At the DFT (PBEsol) level, S on W's site at the 1/2⟨111⟩ 71° mixed dislocation in W (space group Im-3m) (Burgers vector 1/2⟨111⟩, line along ⟨111⟩, glide plane (110), one defect per 8.2 Å of line) shows a distance between S and its closest neighboring atom at the core of 2.35 Å, a net charge of S at the dislocation core from Löwdin population analysis of 0.13 e, a core-centre distance of the minimum-energy site of 1.0 Å and an excess Voronoi volume of the lowest-energy site, evaluated in the undecorated dislocation core of -3.1 %.
At the r2SCAN meta-GGA level, substitutional S on the C site at the C-core vacancy-type Frank partial in C1 Si1 (space group P6_3mc, hexagonal) (4H polytype, b = 1/4[0001], line direction ⟨11-20⟩, fault plane (0001), lowest-energy core found, one defect every 12.3 Å along the line) shows a d_NN(S) at the dislocation core, q = +1 of 1.82 Å, a net atomic charge of S at the dislocation core from Löwdin population analysis, charge state +1 of 0.20 e, a Hirshfeld μ(S), core site, charge state +1 of 0.03 μB, a core-centre distance of the minimum-energy site, charge +1 of 1.6 Å and an excess Voronoi volume of its most stable site in the clean dislocation core, for charge state +1 of -0.4 %.